Computed values

- elementary step *H₂O → *OH + *H on Ir(211) in the presence of 1.6 adsorbed MeCp per nm², 1.82 nm² cell: rev-vdW-DF2 (remark: this method missed its lab check on clean surfaces' barriers; any barrier to entering the layer is left out) transition-state energy relative to the gas-phase reactant -0.08 eV
- amorphous In-Ga-Zn oxide (In:Ga:Zn = 1:1:2), O atom (bonded to 3 In; 3.12 Å from the defect) at an O vacancy (charge 0; the missing O was bonded to 2 In and 1 Ga; nearest metals Ga at 1.5 Å, In at 1.7 Å, In at 2.2 Å, Ga at 3.3 Å and Ga at 3.5 Å): r2SCAN (remark: such values missed their lab check; a learned potential made the glass) ¹⁷O C_Q 4.76 MHz, electric field gradient asymmetry parameter 0.40
- N on Si's site with added H near the interface of nitrided SiO2 on Si(001), 2.6 Å into the Si from interface 1: HSE06 (remark: one site in one model; includes a wider rearrangement of the stack; the passivant doesn't stay bonded at the defect; not checked against measurements) reaction energy ΔE for passivation with a reservoir of H₂ molecules (Fermi level in the middle of the silicon band gap, negative when exothermic) -1.48 eV
- corundum-type Ga₂O₃, Znᵢ, charge +2, no free-carrier scattering, 1e20 defects/cm³: PBEsol (partly with r²SCAN force constants) + T-matrix and Boltzmann transport (remark: the same calculation in r2SCAN missed its lab check on dopants that give free carriers; the defect's scattering is probably a little low) average phonon-defect scattering rate at 1.5 THz due to force-constant changes only 6.1 ns⁻¹, average phonon-defect scattering rate at 2 THz due to force-constant changes only 22 ns⁻¹, average phonon-defect scattering rate at 3 THz due to force-constant changes only 160 ns⁻¹, average phonon-defect scattering rate at 4 THz due to force-constant changes only 130 ns⁻¹, average phonon-defect scattering rate at 6 THz due to force-constant changes only 140 ns⁻¹, average phonon-defect scattering rate at 8 THz due to force-constant changes only 200 ns⁻¹
- amorphous In-Ga mixed oxide with a molar In-to-Ga ratio of 1:1, O atom (of those within 4 Å) whose 1s level changes most at an O vacancy (charge 0): r2SCAN (remark: such values missed their lab check; a learned potential made the glass; some sites may ionize in a larger cell; some sites aren't minima in HSE06; some sites include a lasting rearrangement of the glass) site-averaged magnitude of C_Q for ¹⁷O (32 sites) 4.55 MHz, lower end of the range of ¹⁷O C_Q magnitudes across 32 sites 1.58 MHz, maximum magnitude of the ¹⁷O quadrupolar coupling constant C_Q over 32 sites 6.85 MHz, 1σ scatter of absolute ¹⁷O C_Q values over 32 sites 1.41 MHz, ⟨abs(C_Q)⟩ of ¹⁷O over 5 sites bonded to 3 Ga 5.77 MHz, mean absolute ¹⁷O NQCC (C_Q) for the 11 sites with a first coordination shell of 2 In and 1 Ga 5.08 MHz
- an extra Nb atom in amorphous WSi2, relaxed from the largest voids, mean over sites: r2SCAN (remark: not checked against measurements; a learned potential made the glass) solution energy relative to bulk Nb -0.80 eV
- gaseous Re(OH), name: hydroxorhenium: G0W0@ωB97X-D3(BJ)//ωB97X-D3(BJ) (remark: not checked against measurements) binding energy of occupied level 7, counted from the highest, with levels of like energy grouped 13.0 eV, binding energy of occupied level 8, counted from the highest, with levels of like energy grouped 13.4 eV, binding energy of occupied level 9, counted from the highest, with levels of like energy grouped 17.0 eV, binding energy of occupied level 10, counted from the highest, with levels of like energy grouped 30.8 eV
- gaseous Zr(NMe2)3(SMe), name: tris(dimethylamido)(methanethiolato)zirconium: ωB97M-V//ωB97X-D3(BJ) Zr-centred 4d character of the orbital holding the additional electron in the structurally relaxed anion 84 %, C-centred 2p character of the orbital holding the additional electron in the structurally relaxed anion 4 %, proportion of the added electron's orbital lying outside the occupied shells of the free atoms at the optimized anion geometry 4 %, rms radius of the anion orbital holding the extra electron after geometry relaxation 1.8 Å
- bare anatase TiO2(101), reaction Ti(CH3COO)* + CH3COOH(g) → Ti(CH3COO)2* + H* (on O) at a top Ti atom (originally bonded to 5 O), 1.55 nm² cell: HSE06-D3(BJ)//r²SCAN+rVV10 (remark: not checked against measurements; a state may be metastable) reaction energy of the ligand uptake step -1.08 eV
- gas-phase reaction CH2CCHNH2 → CH2CCNH + H2: RPBE//PBE0-D3(BJ) (remark: not checked against measurements) enthalpy change for the reaction at 298 K 104.4 kJ/mol
- amorphous oxide with a metal composition of In:Ga:Zn = 3:1:2, O atom (bonded to 4 In; to 4 In and 1 Zn without the defect; 3.78 Å from the defect) at an O vacancy holding two H (charge +2; as one H on metal and a hydroxyl; the missing O was bonded to 1 In and 2 Zn; nearest metals Zn at 1.9 Å, Zn at 2.0 Å, In at 2.1 Å, In at 3.3 Å and Ga at 3.4 Å): HSE06 on r²SCAN geometries (remark: such values missed their lab check; a learned potential made the glass) ¹⁷O C_Q -2.48 MHz
- Se-site-doped 2H-MoSe₂ (P63/mmc) with an atomic ratio Cl/(Se + Cl) of 2.08% (6.7×10²⁰ cm⁻³), bulk layered crystal, periodic array of neutral dopants, at the undoped r2SCAN+rVV10 lattice, site symmetry 3m, no spin-orbit coupling: TASK on r²SCAN+rVV10 geometries (remark: not checked against measurements) calculated bandgap of the undoped material 1.223 eV